Simulation summary

compound, symmetry, system, theory, remark, effective mass of electrons [m0]
Li2TeI6, R-3, -, rVV10, doubtful, 0.89
GeI4, I-42m, pressure: 6 GPa, r2SCAN+D3(BJ), -, 0.37
ordered Cd0.25Zn0.75O, Cm, -, GGA-PBEsol, doubtful: the gap is so narrow that the bands may be inverted, 0.07
ordered Ga0.2Al0.8P0.8As0.2, I-4, -, r²SCAN, doubtful, 0.33